Simulation summary

Compound	Functional	Remark	Common logarithm of the desorption rate coefficient k_des in s⁻¹ at 200 °C	Common logarithm of the desorption rate coefficient k_des in s⁻¹ at 300 °C	Common logarithm of the desorption rate coefficient k_des in s⁻¹ at 400 °C
CH3C(CH2)CH3 on Si-terminated tetragonal MoSi2(112)	detailed balance with unit sticking on optB88-vdW//rev-vdW-DF2	the same calculation in rev-vdW-DF2 missed its lab check on binding energies	5.9	8.0	9.4
O3 adsorbate on Pt(111)	detailed balance with unit sticking on RPBE//rev-vdW-DF2	the same calculation in rev-vdW-DF2 missed its lab check on binding energies	6.3	8.1	9.3
adsorbed Zn atom on Ni(111)	detailed balance with unit sticking on r2SCAN+rVV10//rev-vdW-DF2	the same calculation in rev-vdW-DF2 missed its lab check on binding energies	-5.2	-1.9	0.4
BH2OC(CF3)(CHC(CF3)(O)) adsorbed on the Ru(0001) surface	detailed balance with unit sticking on optB88-vdW//rev-vdW-DF2	the same calculation in rev-vdW-DF2 missed its lab check on binding energies	-14.0	-8.2	-4.1